Compound, Case, Method, Remark, Result
reaction Rh(cod)(Cp)* → Rh(Cp)* + cod* on Rh(111) precovered with 5.1 H per nm², "1.57 nm² cell, cod: 1,5-cyclooctadiene", harmonic transition-state theory on RPBE//rev-vdW-DF2, "DFT didn't follow the whole path; may be too fast, as any rise to the separated fragments isn't counted; the reactant is unbound in this method, so this means little", log10(k_f/s⁻¹) at 200 °C -5.7; log10(k_f/s⁻¹) at 300 °C -2.2; log10(k_f/s⁻¹) at 400 °C 0.2
dissociation of adsorbed CH3CH2OH into adsorbed CH2CH2OH and H on Cl-precovered Ir(111) (7.8 Cl atoms per nm²), simulation cell of 1.03 nm² in the surface plane, harmonic transition-state theory on rev-vdW-DF2, "this method missed its lab check on clean surfaces' barriers; the layer rearranges into a higher form than its reference, and a lower one may exist; the barrier may be too high, as the path starts above the reactants' lowest state; the search may have missed a lower arrangement of the layer", "log10(k_f/s⁻¹) at 200 °C -1.8; log10(k_f/s⁻¹) at 300 °C 0.5; log10(k_f/s⁻¹) at 400 °C 2.1; log10 of the site-normalized backward rate constant in s⁻¹ at unit coverages, 300 °C 9.3"
the reaction SiH3CH3* → CH3* + SiH3* on Si-terminated CoSi2(111) precovered with 3.4 (EtCp) per nm², 1.49 nm² cell, harmonic transition-state theory on r2SCAN+rVV10//rev-vdW-DF2, "the same calculation in rev-vdW-DF2 missed its lab check on clean surfaces' barriers; the layer has a lower arrangement that the search missed; only an estimate, as no saddle converged", "log10(k_f/s⁻¹) at 200 °C -23.1; log10(k_f/s⁻¹) at 300 °C -17.0; log10(k_f/s⁻¹) at 400 °C -12.7; log10 γ (reaction probability per gas-phase collision with the surface, no blocking by the layer, 300 °C) -29.4"
the reaction CH3CH2OH* → CH2CH2OH* + H* on Mo(110) precovered with 1.7 PhEt per nm², "1.75 nm² cell, PhEt: ethylbenzene", harmonic transition-state theory on optB88-vdW//rev-vdW-DF2, the same calculation in rev-vdW-DF2 missed its lab check on clean surfaces' barriers; the search may have missed a lower arrangement of the layer, "log10(k_f/s⁻¹) at 200 °C 4.9; log10(k_f/s⁻¹) at 300 °C 6.1; log10(k_f/s⁻¹) at 400 °C 6.9; log10 of the site-normalized backward rate constant in s⁻¹ at unit coverages, 300 °C 2.5"